DFT (r2SCAN) run on Sc6Sn2Ge (P-62m, No. 189) finished: mean imaginary dielectric constant ε₂ due to interband transitions at wavelengths of 800 to 2500 nm = 18
DFT (r2SCAN) run on Fe3Pd2 (P4/mmm, No. 123) finished: mean imaginary dielectric constant ε₂ due to interband transitions at wavelengths of 800 to 2500 nm = 31
r2SCAN+rVV10 run on CaZnSb2 (I4/mmm) finished: mean imaginary dielectric constant ε₂ due to interband transitions at wavelengths of 800 to 2500 nm = 8.4
DFT (r2SCAN) run on Ru2Ir (Pnma, No. 62) finished: mean imaginary dielectric constant ε₂ due to interband transitions at wavelengths of 800 to 2500 nm = 43
DFT (r2SCAN) run on Sc4Ag3 (I4/mmm) finished: mean imaginary dielectric constant ε₂ due to interband transitions at wavelengths of 800 to 2500 nm = 24
DFT (r2SCAN) run on Pd8AuAs2 (C2/m) finished: mean imaginary dielectric constant ε₂ due to interband transitions at wavelengths of 800 to 2500 nm = 39
DFT (r2SCAN) run on BaCu5AgP2 (P4/mmm) finished: mean imaginary dielectric constant ε₂ due to interband transitions at wavelengths of 800 to 2500 nm = 13
DFT (r2SCAN) run on Cu3Ag (C2/m, No. 12) finished: mean imaginary dielectric constant ε₂ due to interband transitions at wavelengths of 800 to 2500 nm = 3.6
DFT (r2SCAN) run on ZrTi4Ir5 (P4/mmm, No. 123) finished: mean imaginary dielectric constant ε₂ due to interband transitions at wavelengths of 800 to 2500 nm = 30
DFT (r2SCAN) run on Au8Zn2Sb (C2/m) finished: mean imaginary dielectric constant ε₂ due to interband transitions at wavelengths of 800 to 2500 nm = 60
DFT (r2SCAN) run on SrCu2Sb2 (I4/mmm, No. 139) finished: mean imaginary dielectric constant ε₂ due to interband transitions at wavelengths of 800 to 2500 nm = 20
DFT (r2SCAN) run on Sr2Pd6GaGe (C2/m, No. 12) finished: mean imaginary dielectric constant ε₂ due to interband transitions at wavelengths of 800 to 2500 nm = 24
DFT (r2SCAN) run on Y2MgCu3Ge4 (P-4m2, No. 115) finished: mean imaginary dielectric constant ε₂ due to interband transitions at wavelengths of 800 to 2500 nm = 23
DFT (r2SCAN) run on Ba2RuCuGa6 (R-3m) finished: mean imaginary dielectric constant ε₂ due to interband transitions at wavelengths of 800 to 2500 nm = 40
DFT (r2SCAN) run on Rh2Al8Si (C2/m, No. 12) finished: mean imaginary dielectric constant ε₂ due to interband transitions at wavelengths of 800 to 2500 nm = 30
DFT (r2SCAN) run on Pd6AgBi2 (C2/m, No. 12) finished: mean imaginary dielectric constant ε₂ due to interband transitions at wavelengths of 800 to 2500 nm = 43
DFT (r2SCAN) run on Ti3FeB7 (Cmcm, No. 63) finished: mean imaginary dielectric constant ε₂ due to interband transitions at wavelengths of 800 to 2500 nm = 33
DFT (r2SCAN) run on Sc3Zn4Sn2 (C2/m, No. 12) finished: mean imaginary dielectric constant ε₂ due to interband transitions at wavelengths of 800 to 2500 nm = 28
DFT (r2SCAN) run on LaAu2GaGe (P4/nmm, No. 129) finished: mean imaginary dielectric constant ε₂ due to interband transitions at wavelengths of 800 to 2500 nm = 26
DFT (r2SCAN) run on Sc2ZrNiIr2Al3 (Amm2) finished: mean imaginary dielectric constant ε₂ due to interband transitions at wavelengths of 800 to 2500 nm = 36
DFT (r2SCAN) run on La3PtIn3Ge2 (P-62m, No. 189) finished: mean imaginary dielectric constant ε₂ due to interband transitions at wavelengths of 800 to 2500 nm = 24
DFT (r2SCAN) run on Hf2In4Ga (P4/mbm, No. 127) finished: mean imaginary dielectric constant ε₂ due to interband transitions at wavelengths of 800 to 2500 nm = 39
DFT (r2SCAN) run on TmCoSi2 (Cmcm, No. 63) finished: mean imaginary dielectric constant ε₂ due to interband transitions at wavelengths of 800 to 2500 nm = 24
DFT (r2SCAN) run on Y2AgIn (Fm-3m) finished: mean imaginary dielectric constant ε₂ due to interband transitions at wavelengths of 800 to 2500 nm = 30
DFT (r2SCAN) run on W5NiIr6 (Immm, No. 71) finished: mean imaginary dielectric constant ε₂ due to interband transitions at wavelengths of 800 to 2500 nm = 66
DFT (r2SCAN) run on Ba2Rh2In (C2/c, No. 15) finished: mean imaginary dielectric constant ε₂ due to interband transitions at wavelengths of 800 to 2500 nm = 26
DFT (r2SCAN) run on MgAg5 (C2/m, No. 12) finished: mean imaginary dielectric constant ε₂ due to interband transitions at wavelengths of 800 to 2500 nm = 12
DFT (r2SCAN) run on Y2AgGe3 (Fmmm) finished: mean imaginary dielectric constant ε₂ due to interband transitions at wavelengths of 800 to 2500 nm = 28
DFT (r2SCAN) run on Zr2Pd2Bi (P4/mbm, No. 127) finished: mean imaginary dielectric constant ε₂ due to interband transitions at wavelengths of 800 to 2500 nm = 39
DFT (r2SCAN) run on Mn8Ru (I4/mmm, No. 139) finished: mean imaginary dielectric constant ε₂ due to interband transitions at wavelengths of 800 to 2500 nm = 38
DFT (r2SCAN) run on CoAs (Pnma, No. 62) finished: mean imaginary dielectric constant ε₂ due to interband transitions at wavelengths of 800 to 2500 nm = 25
DFT (r2SCAN) run on Nb2BP (P6_3/mmc, No. 194) finished: mean imaginary dielectric constant ε₂ due to interband transitions at wavelengths of 800 to 2500 nm = 33